Simulation summary

Q: What does HISS give for a (100) slab of orthorhombic AlGa₂N₂P in Imm2 (thickness t = 8.5 Å)?
A: The VBM depth below vacuum is 6.4 eV.

Task: estimate the r²SCAN+D3(BJ) result for CsTiO6I in P312.
Answer: effective mass of electrons 0.87 m₀

Task: estimate the MACE-MPA-0+D3(BJ) (machine-learned potential) result for triclinic HgCdMg₄Se₆ in P1.
Answer: ΔHf -1.0 eV atom⁻¹

Task: estimate the HSE06+D3(BJ) result for In-site Ga in rhombohedral InSb₃SeTe₅ in R3m (1/4 substitution).
Answer: mean density of states in a window of roughly ±0.4 eV centred on EF 0.088 states/eV per atom

Q: What does PET-OMat-S (machine-learned potential) give for triclinic KHSe₃ in P-1 (remark: doubtful: it relaxed to a cell whose proportions differ from the given one's by over 8%)?
A: The bulk elastic modulus is 6 GPa.

Q: What does DFT-HSE06 give for cubic ScCaRaSbO₆ in F-43m?
A: The ρ is 6.477 g/cm3, the mean nearest-neighbour distance is 2.174 Å, the cell length a is 8.155 Å, the avg. distance from Ra to its 12 NNs is 2.884 Å and the avg. distance from Ca to its 12 NNs is 2.884 Å.

Task: estimate the vdW-DF-cx result for Ga-site Re in hexagonal GaInO₃ in P6₃/mmc (25% Re substitution) (remark: doubtful).
Answer: net μ_spin per cell 0.367 Bohr magnetons and largest atomic spin magnetic moment 0.269 Bohr magnetons

Task: estimate the DD-PBE0 result for S-site Bi (next to 6 Mg) in tetragonal ZnCdMg₆S₈ in P4/mmm (1/16 substitution).
Answer: theoretical HOMO-LUMO energy gap ΔEHL 0.000 eV

Q: What does HSE06@PBE give for a (100) slab of orthorhombic sodium borofluoride (thickness t = 6.8 Å)?
A: The theoretical bandgap is 10.1 eV.

Q: What does MACE-MPA-0 (machine-learned potential) give for rhombohedral Ni₂Ru₆Sc₃Y in R3m?
A: The V/N is 16 Å³ per atom.

Task: estimate the DFT-HSE06 result for Ti-site Bi in hexagonal Ti₂NAs in P6₃/mmc (1/16 substitution).
Answer: mean density of states in a window of roughly ±0.4 eV centred on EF 0.310 states/eV per atom

Task: estimate the DFT-HSE06 result for a neutral vacancy on the Ge sublattice (next to 3 Ge and 6 Sc) in orthorhombic Sc₃Ge₄ in Cmcm (42-site supercell, μ_Sc at the Sc-rich limit) (remark: doubtful: it includes the strain energy of another functional's geometry).
Answer: ΔEf 0.2 eV